Calculated properties

We ran HSE06 ΔSCF on r²SCAN geometries on a Ga atom (with a share of the trapped electrons; neighbours O at 1.88, 1.93 and 1.94 Å; nearest metal Zn at 2.40 Å; 1.53 Å from the defect) at an O vacancy holding one H (charge -1; as H on metal; the missing O was bonded to 2 In and 1 Zn; nearest metals Zn at 1.4 Å, Ga at 1.5 Å, In at 2.4 Å, Zn at 2.9 Å and Zn at 3.5 Å) in melt-quenched amorphous InGaZnO₄ (quench rate 3 K/ps) (remark: not checked against measurements; a learned potential made the glass; metals trap two of the electrons, and in HSE06 such forms are almost never as stable as charge +1; without the cell's charged background, about 0.2 eV higher per unit of positive charge) and found that its core-electron binding energy shift ΔCEBE of Ga 2p from the Ga mean in the defect-free film is -0.41 eV.